Within PBEsol at r2SCAN's lattice, a carbon interstitial paired with silicon-site vanadium in 4H-SiC (4H polytype, charge state -1, C_3v symmetry) is found to have a bond length r(C–C) in the defect center of 1.386 Å. Aluminum-site carbon paired with aluminum-site carbon in alpha-Al₂O₃ (charge state -4, C1 symmetry) was studied in HSE06 at r2SCAN's lattice, where its bond length r(C–C) in the defect center equals 1.298 Å.